[PBE] LiAg7 (Fm-3m): compression modulus = 82 GPa
[PBEsol] TiV2N3 (I4/mmm), constrained to the TiNb2N3 lattice: mean nearest-neighbor separation = 2.073 Å, ⟨d_NN⟩ (V site, 6-fold coordination) = 2.168 Å